Simulation summary

| compound | symmetry | functional | result |
|---|---|---|---|
| La2IrAu | R-3m | r²SCAN | atomic volume 28 Å3/atom |
| Ca2NiAl3 | P63/mmc | r²SCAN | volume-normalised absorption cross-section of a small spherical particle in water over 400–700 nm 16 μm²/μm³; volume-normalised absorption cross-section of a small spherical particle in water over 700–1350 nm 5.4 μm²/μm³ |
| La₄ZnIn | C2/m | r²SCAN | resistivity × MFP, worst axis 28.1 ×10⁻¹⁶ Ω m²; transport spin polarization 11 % |
| Mg₂ScNb₃N₆ | C2/m | r²SCAN | bulk elastic modulus 238 GPa |
| MgCuAgZn | F-43m | r²SCAN | unscreened Drude plasma energy 8.94 eV; lowest plasmon energy 9.80 eV; Q_LSP (−ε′/ε″) at 633 nm 3.3; percentage of solar radiation absorbed by an opaque slab 19 %; visible transmittance T_vis at a film thickness of 10 nm 53 %; avg. Im ε_inter for λ from 800 to 2500 nm 8.0 |
| Mn₂AuGa | P4/mmm | r²SCAN | Ga 4p electron count per atom (filled states) 2.8; mean energy of the filled gallium 4p states measured from the Fermi level -3.64 eV |
| La₃HfP₅ | P6₃/mcm | r²SCAN | DOS at E_F with SOC 0.24 per eV per atom; cohesive energy with SOC 5.29 eV atom⁻¹ |
| CuBe₂Cl₆ | C2/c | r2SCAN+rVV10 shifted to the HSE06 gap | long-wavelength refractive index 1.78; high-frequency dielectric constant 3.18; RI at 589 nm 1.86; optical birefringence (λ → ∞) 0.196; 589 nm birefringence 0.281; V_d 8.8 |